Simulation summary

Calculations on BeSTe3Zn3 in R3m with r2SCAN meta-GGA yield a directionally averaged hole effective mass (harmonic mean) of 0.339 m_0, a Hill-averaged shear modulus G_H of 31.19 GPa, a Hill Young's modulus E_H of 79.36 GPa, a highest zone-center phonon frequency of the computed cell of 431.3 cm⁻¹, an alloy formation enthalpy from the P-43m parent compounds BeZn3Te4 and BeZn3S4 of 51.42 meV/atom and a Poisson's ratio from the Hill-averaged bulk and shear moduli of 0.272.